DFT results

[HSE] MoB, (100)-oriented film, about 8 Å thick, with iron in place of the outermost molybdenum (remark: doubtful): vacuum work function = 4.27 eV
[r2SCAN+rVV10+SOC] Ru5AuGa6(001) surface (Immm), 12.7-Å-thick slab: vacuum work function = 4.86 eV
[HSE] Zr3As2, (001) film, about 10 Å thick: vacuum work function = 3.96 eV
[v2-sregTM] Pd3In(311) surface (Pm-3m), 7.2-Å-thick slab: vacuum work function = 4.60 eV
[r²SCAN] Nb2Co3Zn2 (R-3m), (0001) surface, 6.3 Å film (remark: doubtful): vacuum work function = 4.71 eV
[GGA-PBEsol] LuFe4Ge2, (100) film, about 10 Å thick, with Sn for the outermost Ge: vacuum work function = 4.43 eV
[MS0] Fe7Co(100) surface (I4/mmm), 9.9-Å-thick slab: vacuum work function = 4.61 eV
[r²SCAN] TaNb2(001) surface (I4/mmm), 19.7-Å-thick slab: vacuum work function = 3.62 eV
[mBEEF] ZrPtPdIn(110) surface (F-43m), 4.6-Å-thick slab: vacuum work function = 4.19 eV
[HSE] TaRh, (001) film, about 11 Å thick ({0001} on the underlying hexagonal axes), with Ir for the outermost Rh: vacuum work function = 4.56 eV
[HISS] ScZrRuIn (P4mm), (110) surface, 11.4 Å film: vacuum work function = 4.21 eV
[AM05] ScNbGe(001) surface (P4/nmm), 22.1-Å-thick slab: vacuum work function = 2.12 eV
[HISS] Co2Pt(110) surface (I4/mmm), 7.4-Å-thick slab: vacuum work function = 4.63 eV
[GGA-PBEsol] FePTe(001) surface (P2_1/c), 11.0-Å-thick slab: vacuum work function = 4.69 eV
[rMS-RPBEl] Ti2Rh3(001) surface (I4/mmm), 14.9-Å-thick slab: vacuum work function = 4.05 eV
[HSE] TiNbMnRu, (110)-oriented film, about 9 Å thick, with cobalt in place of the outermost manganese: vacuum work function = 4.62 eV
[r2SCAN+SOC] Ru5Pt2(010) surface (Immm), 9.5-Å-thick slab: vacuum work function = 5.05 eV
[r²SCAN] Y2PdAuAl4(010) surface (Amm2), 8.7-Å-thick slab: vacuum work function = 4.05 eV
[optB88-vdW] MoIr3 (P63/mmc), (0001) surface, 6.6 Å film: vacuum work function = 5.09 eV
[SG4] Sc3Pd2Ni(10-10) surface (P-3m1), 3.9-Å-thick slab: vacuum work function = 2.82 eV
[TM] BaPdAs(11-20) surface (P-6m2), 4.3-Å-thick slab: vacuum work function = 3.42 eV
[LDA] Mg2Pd4Sn3, (001) film, about 9 Å thick ({0001} on the underlying hexagonal axes), with Pb for the outermost Sn: vacuum work function = 4.50 eV
[HISS] Y3Pt(001) surface (Pnma), 9.7-Å-thick slab: vacuum work function = 3.33 eV
[v2-sregTM] Ta2Pt4Ni3, (001)-oriented film, approximately 8 Å thick, indexed in the ordered unit cell, with Pd on the outermost Ni sites: vacuum work function = 4.74 eV